First-principles data

According to hybrid DFT (HSE06), CsWO3(IO3) (No. 33) has a calculated bandgap energy of 4.30 eV.

At the hybrid DFT (HSE06) level, ordered InGe0.5Si0.5O3 (No. 149) shows a calculated bandgap energy of 3.87 eV.

At the DFT (PBE) level, KSrTa2O6 (No. 123) shows a calculated bandgap energy of 0.00 eV.

At the hybrid DFT (HSE06) level, Ti2SnO6 (C2/c) shows a calculated bandgap energy of 4.24 eV.

At the hybrid DFT (HSE06) level, Hg3Ta2O2F8 (No. 12) shows a calculated bandgap energy of 2.96 eV.

According to hybrid DFT (HSE06), Ba2SrCl6 (No. 189) has a calculated bandgap energy of 5.66 eV.

According to r2SCAN+rVV10, TlLaSnCl6 (P3) has a calculated bandgap energy of 3.31 eV.

According to DFT (r2SCAN), CsNbMoO6 (Ima2) has a calculated bandgap energy of 2.60 eV.

At the DFT (r2SCAN) level, CaLu2O4 (No. 62) shows a calculated bandgap energy of 4.04 eV.

At the DFT (PBE) level, KAu3Ge (No. 99) shows a calculated bandgap energy of 0.00 eV.

At the DD-RSH-CAM with spin-orbit coupling level, ZnHf(BO3)2 (No. 148) shows a calculated bandgap energy of 8.41 eV.

At the hybrid DFT (HSE06) level, RbNa2BN2 (No. 71) shows a calculated bandgap energy of 2.11 eV.